Simulation summary

Ca-substituted perovskite BaTiO$_3$ (3 Ca on Ba sites per 8 formula units), one SQS supercell, lattice and ions fully relaxed by HSE06 on r2SCAN+rVV10 geometries (remark: not checked against measurements; the perovskite cell's tilts and polarity may come from its cation order) → energy relative to 0.625 perovskite BaTiO3 + 0.375 perovskite CaTiO3 119.1 meV per formula unit